{"formula": "Na2(O2)Cl", "sg": "C2/m", "xc": "r2SCAN", "magnetization [T]": 0.14}